## LiMgAgIn in F-43m
r2SCAN results
principal plasma energy ratio ħω_p,mid/ħω_p,max: 1

## orthorhombic Zn2Al3Sb3Se2 in Imm2
HSE06 results
E_form: -0.50 eV per atom